{"compound": "monoclinic Bi1 I1 Sb1", "space_group": "Cm", "method": "PBE+D3(BJ)", "heat of formation [eV atom⁻¹]": -0.3}
{"compound": "trigonal C3 Mo2 Nb3 Zr1", "space_group": "P3m1", "method": "DFT-r2SCAN", "heat of formation [eV atom⁻¹]": -0.5}
{"compound": "Mn4CdO8", "space_group": "C2/m", "method": "revPBE", "heat of formation [eV atom⁻¹]": -1.6}
{"compound": "trigonal C1 Ge1 Sn2", "space_group": "P3m1", "method": "DFT-r2SCAN", "remark": "doubtful: it includes the strain energy of another functional's geometry", "heat of formation [eV atom⁻¹]": 0.6}
{"compound": "tetragonal Ag2 Si2 Sr1", "space_group": "I4/mmm", "method": "r²SCAN+D4", "remark": "doubtful: it includes the strain energy of another functional's geometry", "heat of formation [eV atom⁻¹]": -0.3}
{"compound": "CoPt3Sn4", "space_group": "R3m", "method": "RPBE", "remark": "doubtful: it includes the strain energy of another functional's geometry", "heat of formation [eV atom⁻¹]": -0.2}
{"compound": "MgCdSn2O6", "space_group": "R3", "method": "SevenNet-0 (machine-learned potential)", "heat of formation [eV atom⁻¹]": -1.8}
{"compound": "rhombohedral Ge1 Hg1 Mg1 O6 Sn1", "space_group": "R3", "method": "DFT (LDA)", "remark": "doubtful: it includes the strain energy of another functional's geometry", "heat of formation [eV atom⁻¹]": -1.8}
{"compound": "rhombohedral Al1 N5 Sc4", "space_group": "R-3m", "method": "DFT-PBE", "remark": "doubtful: it includes the strain energy of another functional's geometry", "heat of formation [eV atom⁻¹]": -1.8}
{"compound": "Pb3ZrHf2O9", "space_group": "Cmmm", "method": "DFT-r2SCAN", "heat of formation [eV atom⁻¹]": -2.8}
{"compound": "trigonal Hf1 N2 W1", "space_group": "P3m1", "method": "DFT-PBEsol", "remark": "doubtful: it includes the strain energy of another functional's geometry", "heat of formation [eV atom⁻¹]": -1.1}
{"compound": "tetragonal Au2 Cd1 O4 Sn1", "space_group": "P4mm", "method": "optB88-vdW", "remark": "doubtful: it includes the strain energy of another functional's geometry", "heat of formation [eV atom⁻¹]": -0.5}